r²SCAN run on Ni4PdSc5 in P4/mmm, No. 123 finished: density of states within about 0.4 eV of the Fermi level = 0.640 states/eV per atom
r2SCAN+D3(BJ) run on Pt2AgCu4 in R3m, (11-20) surface, 4.0 Å film finished: density of states within about 0.2 eV of the Fermi level = 0.666 states/eV per atom
rev-vdW-DF2 run on UZrS2Se2 in Pmn21, No. 31 (remark: doubtful: it includes the strain energy of another functional's geometry) finished: energy of formation = -1.41 eV per atom
HSE06 run on Sn8Au2Pd3Ag in Pm, No. 6 finished: calculated band gap = 0.00 eV
HSE12s run on SnAlTi4C2(11-20) in P-6m2, No. 187, 7.7 Å thick film finished: density of states within about 0.2 eV of the Fermi level = 0.473 states/eV per atom
PBEsol run on filled skutterudite Fe4EuSb12, neutral Fe on the Sb site, supercell size: 34 atoms (remark: not the ground state; doubtful) finished: density of states within about 0.4 eV of the Fermi level = 0.850 states/eV per atom, spin polarisation near the Fermi level = 51.27 %, net spin moment of the cell = 13.06 μB, largest spin moment on one atom = 6.828 μB
PET-OMat-S (machine-learned potential) run on Ga4Rh5Fe(101) in P4/mmm, No. 123, 11.7 Å thick film finished: surface energy = 1.95 J/m²
r²SCAN run on Sr2PbO4-type SnCd2O4, C incorporated on the O sublattice (5-fold site), 1 out of 16 finished: net spin moment of the cell = 2 μB
N12 run on RhNb, film with its surfaces parallel to the (101) planes, thickness ~11 Å, Ta replacing the outermost Nb atoms finished: work function = 4.18 eV
HSE06 run on SrMg11Ni in C2/m, neutral Mg vacancy (next to 12 Mg, 1 Ni and 1 Sr), 52-atom cell finished: density of states within about 0.4 eV of the Fermi level = 0.454 states/eV per atom
WC run on SnIn2AgSr(100) in I4mm, No. 107, 9.2 Å thick film finished: work function = 3.78 eV
PBEsol run on CaCu4Zn2 in I4/mmm, (101) surface, 7.8 Å film finished: density of states within about 0.2 eV of the Fermi level = 0.431 states/eV per atom
HSE06 run on W in Pm-3n, No. 223, Cu substitutional (12-fold site), 1 out of 32 finished: density of states within about 0.4 eV of the Fermi level = 0.329 states/eV per atom
HSE06 run on CoZr6Si2 in P31m, No. 157, Pt incorporated on the Co sublattice, 1 out of 6 finished: substitution energy = -2.30 eV
r²SCAN run on Hg19Rb5 in I4/m, No. 87, Au incorporated on the Hg sublattice (4-fold site), 1 out of 19 finished: substitution energy = 0.01 eV
HSE03 run on Ru3Nb(100) in I4/mmm, No. 139, 5.8 Å thick film finished: calculated band gap = 0.00 eV [measured: bulk Ru3Nb (phase not stated): band gap = 0 eV (a metal, no gap)]
PBEsol run on VCs2F4(001) in I4/mmm, No. 139, 14.6 Å thick film (remark: not the ground state) finished: surface energy = 0.08 J/m²
AM05 run on RhMoNb14 in P4/mmm, No. 123 finished: density of states within about 0.4 eV of the Fermi level = 1.061 states/eV per atom
r²SCAN run on WV3 in Fm-3m, No. 225, neutral H interstitial, 32-atom supercell, W-rich conditions finished: defect formation energy = -0.26 eV
r²SCAN run on V2AlC, (11-20) film, about 7 Å thick (on the ordered crystal's own axes), with Sn for the outermost Al finished: density of states within about 0.2 eV of the Fermi level = 0.661 states/eV per atom
PBEsol run on Zn5PdMg2 in I4/mmm, No. 139, Mn incorporated on the Mg sublattice, 1 out of 8 finished: density of states within about 0.4 eV of the Fermi level = 0.336 states/eV per atom, spin polarisation near the Fermi level = -14.37 %, largest spin moment on one atom = 3.183 μB
LDA run on Co7Al in Fm-3m, neutral B interstitial, 32-atom cell finished: density of states within about 0.4 eV of the Fermi level = 1.470 states/eV per atom, spin polarisation near the Fermi level = -38.08 %, largest spin moment on one atom = 1.375 μB
PBEsol run on Y2Ru3CoSi4 in P-4m2, Ir substituting for Co, 1 in 4 finished: substitution energy = -0.88 eV
PBEsol run on TaNiSi in Pnma, (100) surface, 9.2 Å film finished: surface energy = 3.23 J/m²
HSE06 run on rhombohedral NbKO3, H incorporated on the O sublattice, 1 out of 21 (remark: doubtful: it includes the strain energy of another functional's geometry) finished: substitution energy = 4.26 eV
r²SCAN run on Hg2Rh in P4/mmm, No. 123, neutral Hg on the Rh site, supercell size: 24 atoms finished: density of states within about 0.4 eV of the Fermi level = 0.360 states/eV per atom
PBEsol run on Ga3InAsSb3 in Cm, No. 8, neutral vacant Ga site (next to 3 As, 1 Ga, 1 In and 1 Sb), supercell size: 32 atoms finished: density of states within about 0.4 eV of the Fermi level = 0.391 states/eV per atom
HISS run on Co5Fe3 in I4/mmm, No. 139 finished: density of states within about 0.4 eV of the Fermi level = 0.226 states/eV per atom, spin polarisation near the Fermi level = -10.60 %, largest spin moment on one atom = 3.360 μB
PET-MAD-S 1.6 (machine-learned potential) run on RhNb15 in Pm-3m, No. 221, Ta incorporated on the Nb sublattice (site 4 of 4), 1 out of 30 finished: substitution energy = -0.03 eV
r²SCAN run on CoFe11 in P-6m2, No. 187 finished: lattice constant a = 2.433 Å, lattice constant c = 23.10 Å
r²SCAN run on Ga2Os(001) in Fddd, No. 70, 4.3 Å thick film finished: mean distance to the nearest neighbour = 2.566 Å, distance between the film's outermost nuclei = 2.339 Å, shortest distance between two atoms = 2.566 Å
HSE06 run on SrTeSe in Cc (remark: doubtful: it includes the strain energy of another functional's geometry) finished: energy of mixing from SrSe2 and SrTe2 in the C2/c structure = 19.95 meV/atom